Calculated properties

Formula; Symmetry; Case; Method; Result
one Y adatom on freestanding monolayer h-BN with a ring vacancy of six atoms; -; initial adsorption site, periodic layer of 66 atoms per supercell; HSE06+rVV10 on r2SCAN+rVV10 geometries; "highest filled level relative to the vacuum (on the atom's side) -5.82 eV; lowest empty level relative to the vacuum (on the atom's side) -3.31 eV"
Rh2Si; Pnma; r2SCAN-relaxed structure, b < a < c; LAK; "ballistic conductance per area (across the (001) plane) 0.585 ×10¹⁵ S/m²; ballistic conductance per area (across the (100) plane) 0.488 ×10¹⁵ S/m²; ballistic conductance per area (across the (010) plane) 0.482 ×10¹⁵ S/m²; ballistic conductance per area (across the (110) plane) 0.485 ×10¹⁵ S/m²; ballistic conductance per area (across the (101) plane) 0.536 ×10¹⁵ S/m²; ballistic conductance per area (across the (011) plane) 0.523 ×10¹⁵ S/m²"